First-principles data

1. Pt3Si2 (Cmcm): DFT-r2SCAN density of states N(E) averaged over approximately E_F ± 0.4 eV 0.309 states/eV per atom, highest Γ-point phonon frequency of the simulation cell 368.1 cm-1
2. V6Mo3ZnRu2 (Immm): DFT-r2SCAN density of states N(E) averaged over approximately E_F ± 0.4 eV 0.659 states/eV per atom
3. ordered Al0.75In0.25Te (Pm-3m): DFT-HSE06 density of states N(E) averaged over approximately E_F ± 0.4 eV 0.355 states/eV per atom, ΔE_mix vs. Fm-3m InTe and Fm-3m AlTe 35.21 meV/atom
4. HfSc2Cu3Al6 (C2/m): DFT-PBEsol density of states N(E) averaged over approximately E_F ± 0.4 eV 0.454 states/eV per atom, G_Hill 73.43 GPa, E_Hill 179.2 GPa, highest Γ-point phonon frequency of the simulation cell 381.7 cm-1, ΔE_mix vs. P4/mmm HfCuAl2 and P4/mmm ScCuAl2 -4.317 meV/atom, ν (Hill average) 0.220
5. Y3Bi5O4 (C2): DFT-r2SCAN density of states N(E) averaged over approximately E_F ± 0.4 eV 0.322 states/eV per atom
6. WC-type hafnium monosulfide (P-6m2): DFT-PBEsol density of states N(E) averaged over approximately E_F ± 0.4 eV 0.123 states/eV per atom, highest Γ-point phonon frequency of the simulation cell 350.8 cm-1
7. Ca3LaFe4C4 (I4mm): DFT-HSE06 density of states N(E) averaged over approximately E_F ± 0.4 eV 0.350 states/eV per atom
8. cupric oxide (P3m1): DFT-PBEsol density of states N(E) averaged over approximately E_F ± 0.4 eV 1.099 states/eV per atom